tetragonal CoAgAl2 in P4/mmm, tetragonal, [001] axis strained uniaxially by +2% by PBEsol → a-axis length 2.830 Å, c-axis lattice parameter 6.832 Å, density ρ 6.701 g/cm3, mean NN distance 2.543 Å, shortest Ag nearest-neighbour distance 2.830 Å, longest Ag–neighbour distance in the first coordination sphere 2.834 Å